1. In3Ni2Sr [Cmcm]: DFT-r2SCAN colour CIELAB (L*) 75, colour CIELAB (a*) 3, colour CIELAB (b*) -3, colour CIELAB (C*) 5